r2SCAN+rVV10 run on amorphous SiO2 with 4.1 OH groups/nm², In atom (bonded to 3 C, and to O of the surface) of intact adsorbed InMe3, 0.69 nm⁻² coverage (remark: one small patch, and a learned potential made the glass; the surface is metastable, as it has a lower form) finished: In-C bond length (min) = 2.16 angstrom, maximum In–C bond length = 2.18 angstrom, interatomic distance of the In-O bond (adsorbate to substrate) = 2.48 angstrom, vertical position with respect to the top non-H surface atom prior to adsorption = 1.2 angstrom
CCSD(T)//ωB97X-D3(BJ) run on gaseous BH(OH), name: hydrido(hydroxo)boron (remark: not checked against measurements) finished: IE_v = 8.35 eV, adiabatic IP = 6.95 eV, adiabatic electron affinity EA_ad = 0.13 eV, VDE (anion) = 0.38 eV
B2GP-PLYP-D3(BJ)//ωB97X-D3(BJ) run on the gas-phase dissociative ionization e⁻ + TeOF3 → TeF3 + O⁺ + 2 e⁻ (remark: not checked against measurements) finished: thermochemical threshold at 0 K = 16.47 eV
dielectric-dependent range-separated hybrid r2SCAN run on free-standing single layer of 1T-SnS2 with one adsorbed gold atom finished: charge state with the lowest formation energy at midgap EF = 1 e, highest thermodynamically stable charge state = 1 e, most negative thermodynamically stable charge = -1 e
r2SCAN+rVV10 run on a free-standing (101) film of 8 cation layers cut from polar orthorhombic (Pca21) Hf0.5Zr0.5O2, polar axis c, Hf and Zr in alternate planes, with 3 H2O taken up on each face per 37 Å² cell (remark: the same calculation in HSE06 missed its lab check; it may have no barrier to the lower form; sensitive to the arrangement of H; only metastable; the k-mesh can miss a band edge) finished: IE from the bulk valence band edge (P⁺ face) = 4.61 eV, IE from the bulk valence band edge (P⁻ face) = 7.46 eV
PBE0-D3(BJ)/SMD//B3LYP-D4 with no outer waters run on reaction of [MoO4]²⁻ with H4SiO4 in water to give [MoO3(H2SiO4)]²⁻ and H2O, ligand, in any protonation state: silicate (remark: not checked against measurements, and ωB97M-V/SMD's mean absolute error on binding constants is 8.1 log units) finished: decadic logarithm of Keq at 25 °C = -3.5
ωB97M-V//ωB97X-D3(BJ) run on gaseous MnH(CO)4⁻, anion of: tetracarbonylhydridomanganese finished: ground state multiplicity M = 2
PBEsol run on scandium monosilicide (Cmcm, no. 63), random vacancies on the Si sublattice, 6.2 defects per 100 lattice sites, i.e. 12% of the Si sublattice finished: shortest Si–Si distance = 2.38 angstrom, shortest Si–Sc distance = 2.67 angstrom, shortest Sc–Sc distance = 3.22 angstrom
r²SCAN run on 2H-WS2 (P63/mmc), C on S's site next to interstitial H, 2H polytype, at the measured lattice, charge -1, C3v symmetry, local vibrational mode: the 4th highest of 4, 2-fold degenerate finished: change in harmonic wavenumber upon deuteration at the defect's H site = -51.5 1/cm, harmonic H/D frequency ratio with the defect's H replaced by D = 1.098, change in harmonic wavenumber when the defect's carbon-12 atom is replaced by carbon-13 = -19.4 1/cm
PBE0-D3(BJ)//ωB97X-D3(BJ) run on gaseous Bi(NMe2), name: (dimethylamido)bismuth (remark: not checked against measurements) finished: VDE (anion) = 1.05 eV
ωB97X-D3(BJ) run on gaseous ZnCl2(OH2)⁺, doublet, cation of: aquadichlorozinc finished: Hirshfeld partial charge on zinc = 0.66 e, Hirshfeld atomic charge of each Cl = -0.01 e, Hirshfeld charge on the aqua ligand = 0.35 e, Hirshfeld spin on Zn = 0.01, Hirshfeld atomic spin population of each Cl = 0.49, Hirshfeld spin population on the aqua ligand = 0.0
DD-PBE0 run on (O2)_i in a-GaZnO (Ga:Zn = 1:5), void-adjacent site, q = 0 geometry: triplet O2, d(O–Zn) = 2.49 Å, no metal bond on the second O, EF = E_CBM, referenced to gas-phase O2 (remark: a learned potential made the glass; not checked against measurements, and a related check on crystals missed; without dispersion; one site in one model) finished: formation energy of the defect in the 0 charge state = 0.48 eV, formation energy of the defect in the -1 charge state = -0.54 eV, formation energy of the defect in the -2 charge state = -1.47 eV
ωB97M-V//ωB97X-D3(BJ) run on gas-phase dissociative electron attachment e⁻ + tBu-amd → CH3CNC(CH3)3 + NtBu⁻, parent molecule: the neutral radical of the N,N'-di-tert-butylacetamidinato ligand (remark: not checked against measurements) finished: thermochemical threshold at 0 K = 2.88 eV
optB88-vdW//rev-vdW-DF2 run on reaction NbH(Cp)* → Nb(Cp)* + H* on Si-terminated NbSi2(10-12) (remark: the same calculation in rev-vdW-DF2 missed its lab check) finished: barrier height from the adsorbed reactant to the transition state = 0.56 eV
rev-vdW-DF2//r2SCAN+rVV10 run on pristine Pt(111), reaction MoO2Cl2 → MoO2Cl* + Cl* at a full inhibitor layer of acetylacetone (enol) (bound by Hacac → C5H7O2* + ½ H2; 2.4 per nm²), in-plane cell area 1.67 nm² (remark: not checked against measurements; the inhibitors move aside, over an unknown barrier) finished: energy change of reaction from isolated reactants to adsorbed products = -0.60 eV
scalar-relativistic Hartree-Fock run on isolated neutral Tc–W diatomic system, lowest-lying state found, central collision (b = 0), energy in the centre-of-mass frame (remark: not checked against measurements; lacks spin-orbit coupling, which matters here) finished: turning-point distance for a collision energy of 3 eV = 1.945 angstrom, turning-point distance for a collision energy of 10 eV = 1.642 angstrom, turning-point distance for a collision energy of 30 eV = 1.401 angstrom, turning-point distance for a collision energy of 100 eV = 1.158 angstrom
r2SCAN with spin–orbit coupling + Boltzmann transport with a constant mean free path run on SrAl2Ge2 (P-3m1), r2SCAN structure (remark: the same calculation in r2SCAN missed its lab check; its Fermi surface is small, so slight doping could change this greatly; it has a gap, or nearly one, in some functional, so may be no metal; the mean Hall coefficient's sign depends on the scattering that is assumed; so anisotropic that a polycrystal's value can lie far from the mean) finished: Hall carrier concentration nH at 295 K (from the magnitude of the mean RH) = 0.0731 ×10²² cm⁻³, Hall mobility per nm of mean free path at 295 K = 3.34 cm² V⁻¹ s⁻¹
PBEsol ΔSCF on r2SCAN+rVV10 geometries run on O(2×2)/Ru(0001) surface with hcp-site O at 1/4 ML coverage, N atom (in C2H6N; bonded to 2 C, and to 2 Ru of the surface) of the adsorbed product of the step SiMe3(NMe2) → SiMe3* + NMe2*, 0.99 nm⁻² coverage (remark: its lab check passed, but had no case like this; the product may have lower forms) finished: N 1s core-electron binding energy (CEBE) from EF on a scale anchored to one measured line = 398.65 eV
r2SCAN + Landauer transport run on interstitial C at the asymmetric 33.6° grain boundary (-2 -13 5)/(-3 -3 2) (Σ33) in bcc Mo, site ranked 64 of 76 from the most stable by a learned potential, 0.72 solute atoms per nm² (remark: this method missed its lab check on pure metals' clean boundaries) finished: ΔγGB (specific resistance change from the clean GB) = 0.081 fΩ m², RA product = 0.919 fΩ m², mean electron reflectance with the (-2 -13 5) grain as the incident side = 53.1 %, mean electron reflectance with the (-3 -3 2) grain as the incident side = 52.4 %, G/A (Landauer) = 0.5739 ×10¹⁵ S/m²
r2SCAN+rVV10 run on β-Si3N4(0001) with 6.0 NH2/nm² and 6.0 NH/nm², band of the N-H stretch of weakly hydrogen-bonded NH bonded to two Si (mixed with the antisymmetric N-H stretch of NH2 bonded to Hf and Si; one mode per cell) at the reacting site after the step N-H* + Hf(NEtMe)4 → N-Hf(NEtMe)3* + HNEtMe, 1.5 nm² per periodic cell (remark: such values missed their lab check in r2SCAN+rVV10; the product may have lower forms; rough for a hydrogen-bonded group) finished: anharmonic frequency (Morse estimate) = 3357 1/cm
r²SCAN run on a-InGaZnO4 cooled at a rate of 270 × 10¹² K/s, Ga atom (bonded to 4 O; 3.52 Å from the defect) at an O vacancy holding one H (charge -1; as H on metal; the missing O was bonded to 1 In, 1 Ga and 2 Zn; nearest metals Zn at 1.7 Å, Zn at 1.8 Å, Ga at 1.8 Å, In at 2.6 Å and Zn at 3.3 Å) (remark: not checked against measurements; a learned potential made the glass; it may ionize in a larger cell; metals trap two of the electrons, and in HSE06 such forms are almost never as stable as charge +1; without the cell's charged background, about 0.2 eV higher per unit of positive charge; with the core hole its sign may differ) finished: initial-state contribution to the Ga 1s binding energy shift from the average over Ga atoms in the defect-free film = 0.00 eV, change in the atom's initial-state Ga 1s binding energy on introducing the defect = 0.08 eV
r²SCAN run on copper (Fm-3m, no. 225), Ti replacing Cu at the peak of the γ-surface path for a 1/6[11-2] displacement on (111) (remark: not checked against measurements) finished: ΔE_seg (site adjacent to the fault plane, nearest position, negative = segregation favored) = -0.037 eV, Δγ per 1% of sites (dilute random solution estimate) = -1.9 mJ/m²
r2SCAN+rVV10//rev-vdW-DF2 run on cobalt disilicide(331) surface (Fm-3m, no. 225), outer planes as cut: Si/Co/Si/Si at depths of 0.0/0.3/0.6/1.2 Å (remark: not checked against measurements) finished: γ_surf = 2.11 J/m²
PBEsol run on wurtzite aluminum nitride (P6_3mc, no. 186), Li interstitial migration, path: the lowest for long-range travel along one line, charge +1 (remark: not checked against measurements) finished: ΔP_min, lowest principal value of the transition-state elastic dipole tensor less the orientational average of the ground-state one (P > 0 for expansion) = -1.4 eV, intermediate principal value of the saddle-point elastic dipole tensor relative to the orientation-averaged ground state (positive = expansive) = 4.4 eV, ΔP_max, largest principal elastic dipole of the transition state after subtracting the orientation-averaged ground-state dipole (positive for dilatation of the crystal) = 4.4 eV
rev-vdW-DF2 run on As in place of one Ni atom in the top plane of the Ni-terminated δ-Ni2Si(100) surface, axes b < a < c (remark: this method missed its lab check on pure metals; the clean slab may be magnetic; metastable, as the impurity lies lower away from the site) finished: As-for-Ni substitutional energy with μ(As) = E(AsH3, gas) − (3/2)E(H2, gas) and μ(Ni) = E(FM bulk Ni) per atom = -1.05 eV
ωB97M-V//ωB97X-D3(BJ) run on gaseous RhO, name: rhodium monoxide (remark: not checked against measurements; unsure, as CCSD(T) disagrees) finished: vertical electron affinity (VEA) = 1.20 eV, VDE (anion) = 1.20 eV
PBEsol (partly with r2SCAN force constants) + T-matrix and Boltzmann transport run on α-alumina, substitutional Sn on the Al site (SnAl), -1 charge state, 1 × 10²⁰ defects per cm³, excluding scattering by free carriers, isotropic average (remark: the same calculation in r2SCAN missed its lab check on dopants that give free carriers; the defect's scattering is probably a little low; may not be converged in the phonon mesh) finished: lattice thermal conductivity at room temperature with defect scattering from force-constant changes only = 29.7 W/mK
B2GP-PLYP-D3(BJ)//ωB97X-D3(BJ) run on gas-phase dissociative electron attachment e⁻ + AlH(NHMe) → Al(NHMe) + H⁻ (remark: not checked against measurements) finished: thermochemical threshold at 0 K = 1.26 eV
B3LYP-D4/C-PCM with no outer waters run on aqueous C6H21N4³⁺, singlet, protonated at amine N ×3; ligand, in any protonation state: triethylenetetramine finished: distance from the most positive H to its bonded N atom = 1.030 angstrom, zero-point energy (ZPE) = 798.3 kJ/mol
r2SCAN+rVV10 run on polar orthorhombic (Pca21) HfO2 with Ti on 6.25% of the cation sites, clamped to the polar phase's (001) plane at -1% biaxial strain, in its own lowest orientation, one quasi-random Hf30Ti2O64 cell (remark: not checked against measurements) finished: shortest pseudocubic lattice parameter = 4.949 angstrom, intermediate pseudocubic lattice parameter = 5.060 angstrom, longest pseudocubic lattice parameter = 5.170 angstrom
RPBE//rev-vdW-DF2 run on TaCl3(a) → TaCl2(a) + Cl(a) on the Si-terminated (10-12) face of TaSi2 (remark: may be bound too weakly, as this method favours another spin; the saddle is mainly another motion than the bond's breaking) finished: ETS relative to the gas-phase reactant = -2.63 eV
RPBE run on C substituting for Si at the coincidence interface of tetragonal MoSi2(110) with β-Si3N4(0001), one solute atom per 0.53 nm², matched at 3:1 surface cells, rotated by 29.9°, Si3N4 strained by 3.1% and 2.8% (remark: not checked against measurements; an idealized interface, with no sites tried inside the Si3N4; the solute relaxes over 1 Å off that site) finished: impurity segregation energy at the most favourable site with respect to a substitutional lattice site in bulk MoSi2 (negative = exothermic) = -2.25 eV